{"compound": "C3H9N3O3", "space_group": "P-1, No. 2", "method": "r2SCAN+rVV10", "elastic constant C24 [GPa]": 0.6, "elastic constant C25 [GPa]": -0.6, "elastic constant C26 [GPa]": -4.0, "elastic constant C34 [GPa]": 0.7, "elastic constant C35 [GPa]": 0.7, "elastic constant C36 [GPa]": 2.0}
{"compound": "ordered Zr2Ga0.5Al0.5", "space_group": "P4/mcc, No. 124", "method": "r²SCAN", "remark": "metallic, and in good metals electrons carry most of the heat", "K/μ": 1.97, "compressional wave velocity [km/s]": 5.43, "transverse sound velocity [km/s]": 2.99, "mean sound velocity vm [km/s]": 3.33, "θ_Debye [K]": 361, "minimum lattice thermal conductivity [W/(m K)]": 0.84}
{"compound": "Zn3In2Se6 (zinc indium selenide)", "space_group": "R3, No. 146", "method": "r2SCAN+rVV10", "electron effective mass for density of states calculations [m0]": 0.14, "CB effective density of states at 300 K [cm⁻³]": 1.4e+18, "gap to the next-higher conduction band [eV]": 1.04, "hole effective mass mh* [m0]": 0.82, "mdh* [m0]": 1.3, "valence band effective density of states Nv at 300 K [cm⁻³]": 3.6e+19}
{"compound": "LiMnIrH6 (lithium manganese iridium hydride)", "space_group": "F-43m, No. 216", "method": "r²SCAN", "energy above the convex hull [meV per atom]": 0.0, "cohesive energy per atom [eV atom⁻¹]": 3.23, "mass per unit volume [g/cm³]": 6.04, "energy of formation including the spin-orbit interaction [eV atom⁻¹]": -0.343}